The ligand transfer F* + Al(CH3)2(OCH3) → OCH3* + AlF(CH3)2, which hands OCH3 to a top La atom (originally bonded to 9 F) on LaF3 (0001) surface (1.33 nm² cell) was studied in r2SCAN+rVV10 (remark: other bonds change too), where its Bader atomic charge of the reacting fluorine atom in the transition-state structure equals -0.88 e, its Bader atomic charge of the reacting aluminum atom in the transition-state structure equals 2.47 e and its Bader atomic charge of the reacting oxygen atom in the transition-state structure equals -1.23 e.